Calculated properties

At the HSE06 hybrid DFT level, AgAsO3 [R-3] shows a calculated band gap E_g of 2.2 eV.

At the HSE06 hybrid DFT level, Sn3SeTe2 [C2/m] shows a calculated band gap E_g of 0.0 eV.

At the r2SCAN meta-GGA level, W2Si [I4/mcm] shows a ρλ along the c-axis of 6.337 10⁻¹⁶ Ω m².

According to r2SCAN meta-GGA, HgZr2I2Br2 [C2/m] has a lowest optical phonon frequency at Γ (imaginary shown as negative) of 13.47 cm^-1.